DFT results

crystal  space group  system  method  result  expt.
In2GaAlO6  No. 8  -  SevenNet-0 (machine-learned potential)  lowest Γ-point phonon frequency excluding acoustic modes (imaginary reported as negative) 77.95 cm⁻¹  -
zinc-blende GaAs  F-43m  +3% biaxial strain in the (001) plane  SCAN  lowest Γ-point phonon frequency excluding acoustic modes (imaginary reported as negative) 256.9 cm⁻¹  -
K2CoPdF6  No. 123  -  CHGNet 0.3.0 (machine-learned potential)  lowest Γ-point phonon frequency excluding acoustic modes (imaginary reported as negative) -137.2 cm⁻¹  -
MoSeTe  -  atomically thin sheet, +3% in-plane biaxial strain  GGA-PBE  lowest Γ-point phonon frequency excluding acoustic modes (imaginary reported as negative) 130.7 cm⁻¹  -
Li2IrGa  No. 216  -  GGA-PBEsol  lowest Γ-point phonon frequency excluding acoustic modes (imaginary reported as negative) 174.2 cm⁻¹  -
Hg5Se2Te3  R3m  +3% biaxial strain in the (001) plane  GGA-PBE  lowest Γ-point phonon frequency excluding acoustic modes (imaginary reported as negative) 15.11 cm⁻¹  -
Cu2ZnTiSe4  No. 121  -  GGA-PBE  lowest Γ-point phonon frequency excluding acoustic modes (imaginary reported as negative) 43.75 cm⁻¹  -
Fe2PtNi5  No. 123  -  PET-OMat-S (machine-learned potential)  lowest Γ-point phonon frequency excluding acoustic modes (imaginary reported as negative) 120.7 cm⁻¹  -
Ba2AlTaSe6  No. 123  -  PET-OMat-S (machine-learned potential)  lowest Γ-point phonon frequency excluding acoustic modes (imaginary reported as negative) -65.94 cm⁻¹  -
Ti  P6/mmm  +0.8% biaxial strain in the (11-20) plane  GFN1-xTB (tight binding)  lowest Γ-point phonon frequency excluding acoustic modes (imaginary reported as negative) -28.70 cm⁻¹  -
In2GaAsSb2  No. 156  -  GGA-PBE  lowest Γ-point phonon frequency excluding acoustic modes (imaginary reported as negative) 33.23 cm⁻¹  -
ZrTiSi2  P21/m  -  PET-OMat-S (machine-learned potential)  lowest Γ-point phonon frequency excluding acoustic modes (imaginary reported as negative) 162.2 cm⁻¹  -
Cu2InGaO4  P-3m1  -  vdW-DF-C09  lowest Γ-point phonon frequency excluding acoustic modes (imaginary reported as negative) 36.84 cm⁻¹  -
WRe  No. 65  (100)-plane biaxial strain: +1%  GGA-PBE  lowest Γ-point phonon frequency excluding acoustic modes (imaginary reported as negative) 89.60 cm⁻¹  -
WSeTe  -  sheet, +1% biaxial strain in its plane  GGA-PBEsol  lowest Γ-point phonon frequency excluding acoustic modes (imaginary reported as negative) 139.3 cm⁻¹  -
Ag5CuSn2  Pm  -  MACE-MPA-0 (machine-learned potential)  lowest Γ-point phonon frequency excluding acoustic modes (imaginary reported as negative) 54.80 cm⁻¹  -
InGaSe2  -  atomically thin sheet, +4% in-plane biaxial strain  PBE+D3(BJ)  lowest Γ-point phonon frequency excluding acoustic modes (imaginary reported as negative) 41.72 cm⁻¹  -
SrPbTi2O6  No. 25  shear strain of +4.5% between the [001] and [100] directions  GGA-PBEsol  lowest Γ-point phonon frequency excluding acoustic modes (imaginary reported as negative) 64.25 cm⁻¹; direction-averaged optical dielectric constant 6.537; polarization-averaged long-wavelength refractive index 2.557  Pb0.5Sr0.5TiO3 (alloy): refractive index = 2.27 (film, at 532 nm)
δ′-niobium mononitride  -  -  r²SCAN  lowest Γ-point phonon frequency excluding acoustic modes (imaginary reported as negative) 173.5 cm⁻¹  -
HfMoN2  No. 164  -  PET-OMat-S (machine-learned potential)  lowest Γ-point phonon frequency excluding acoustic modes (imaginary reported as negative) 135.0 cm⁻¹  -
Zn2SSe  No. 186  (0001)-plane biaxial strain: +3%  PET-OMat-S (machine-learned potential)  lowest Γ-point phonon frequency excluding acoustic modes (imaginary reported as negative) 46.06 cm⁻¹  -
LaAl2 (lanthanum dialuminide)  No. 191  -  r²SCAN  lowest Γ-point phonon frequency excluding acoustic modes (imaginary reported as negative) 150.3 cm⁻¹  -
MnFePtAl  No. 216  -  MACE-MPA-0 (machine-learned potential)  lowest Γ-point phonon frequency excluding acoustic modes (imaginary reported as negative) 164.4 cm⁻¹  -
Hf2CN  No. 123  (001)-plane biaxial strain: -0.8%  GGA-PBE  lowest Γ-point phonon frequency excluding acoustic modes (imaginary reported as negative) 153.4 cm⁻¹  -
Cd2ZnSeTe2  No. 156  -  PET-OMAD-S (machine-learned potential)  lowest Γ-point phonon frequency excluding acoustic modes (imaginary reported as negative) 20.26 cm⁻¹  -
Ru2Ni6GeSi3  No. 6  -  SevenNet-l3i5 (machine-learned potential)  lowest Γ-point phonon frequency excluding acoustic modes (imaginary reported as negative) 86.97 cm⁻¹  -
Y2InN3  No. 164  -  PET-MAD-S 1.6 (machine-learned potential)  lowest Γ-point phonon frequency excluding acoustic modes (imaginary reported as negative) 98.64 cm⁻¹  -
KGdCr2O6  No. 123  -  PET-OMat-S (machine-learned potential)  lowest Γ-point phonon frequency excluding acoustic modes (imaginary reported as negative) -55.49 cm⁻¹  -
TaNbCN  No. 25  (010)-plane biaxial strain: +2.4%  GGA-PBEsol  lowest Γ-point phonon frequency excluding acoustic modes (imaginary reported as negative) 154.8 cm⁻¹  -
Y3NTe3  No. 189  -  GGA-PBE  lowest Γ-point phonon frequency excluding acoustic modes (imaginary reported as negative) 63.25 cm⁻¹  -
Pb3HfTi2O9  No. 8  -  SevenNet-l3i5+D3(BJ) (machine-learned potential)  lowest Γ-point phonon frequency excluding acoustic modes (imaginary reported as negative) 33.93 cm⁻¹  -
GeSi3O8  No. 12  (100)-plane biaxial strain: +1%  GGA-PBEsol  lowest Γ-point phonon frequency excluding acoustic modes (imaginary reported as negative) 209.0 cm⁻¹; direction-averaged optical dielectric constant 3.705; polarization-averaged long-wavelength refractive index 1.925  -